1. a single W adatom on graphene, unreacted with the surface: rev-vdW-DF2 (remark: the same calculation in r2SCAN+rVV10 missed its lab check) binding energy relative to the free atom (positive = bound) 0.70 eV
2. Ni adatom on bare TaC(100), no reaction with the surface: r2SCAN+rVV10 (remark: this method missed its lab check) binding energy relative to the free atom (positive = bound) 3.40 eV
3. isolated Au adatom on W(110) with a 0.5 ML (2×1) overlayer of O occupying threefold hollow sites, no reaction with the surface: r2SCAN+rVV10 (remark: this method missed its lab check) binding energy relative to the free atom (positive = bound) 3.49 eV
4. Zn adatom (single) on α-cristobalite SiO2(101), F density 4.9 nm⁻², no reaction with the surface: PBEsol (remark: the same calculation in r2SCAN+rVV10 missed its lab check) binding energy relative to the free atom (positive = bound) 0.03 eV
5. single gold adatom supported on monolayer PtSe2 in the 1T phase, no reaction with the surface: HSE06+D3(BJ)//r2SCAN+rVV10 (remark: the same calculation in r2SCAN+rVV10 missed its lab check) binding energy relative to the free atom (positive = bound) 1.39 eV
6. isolated Ta adatom on clean wurtzite ZnO(10-10), incl. any reaction with the surface: rev-vdW-DF2 (remark: the same calculation in r2SCAN+rVV10 missed its lab check; may include a change of the surface itself; it reacts with the surface, and a lower structure may well be missing) binding energy relative to the free atom (positive = bound) 9.26 eV
7. a single Nb adatom on bare θ-TaN(0001), ending in Ta, unreacted with the surface: r2SCAN+rVV10 (remark: this method missed its lab check; the program warned about an electronic state; the slab's magnetism may be an artefact) binding energy relative to the free atom (positive = bound) 6.14 eV
8. Bi adatom on bare ZrN(100), no reaction with the surface: RPBE (remark: the same calculation in r2SCAN+rVV10 missed its lab check) binding energy relative to the free atom (positive = bound) 2.18 eV
9. single In adatom on bare CoSi2(111), ending in a Si-Co-Si trilayer, no reaction with the surface: r2SCAN+rVV10 (remark: this method missed its lab check) binding energy relative to the free atom (positive = bound) 3.47 eV
10. Pd adatom on bare TiC(100), no reaction with the surface: RPBE (remark: the same calculation in r2SCAN+rVV10 missed its lab check) binding energy relative to the free atom (positive = bound) 2.55 eV
11. single manganese atom on the (110) face of tantalum, no reaction with the surface: r2SCAN+rVV10 (remark: this method missed its lab check) binding energy relative to the free atom (positive = bound) 3.45 eV
12. single niobium adatom supported on monolayer HfS2 in the 1T phase, no reaction with the surface: r2SCAN+rVV10 (remark: this method missed its lab check) binding energy relative to the free atom (positive = bound) 4.46 eV
13. single Sb adatom on hydroxylated monoclinic HfO2(-111), with 2.3 terminal OH and 2.3 bridging OH per nm², no reaction with the surface: r2SCAN+rVV10 (remark: this method missed its lab check) binding energy relative to the free atom (positive = bound) 0.89 eV
14. a single Zn adatom on bare rutile TiO2(110), unreacted with the surface: PBEsol (remark: the same calculation in r2SCAN+rVV10 missed its lab check; depends on the slab's thickness) binding energy relative to the free atom (positive = bound) 0.25 eV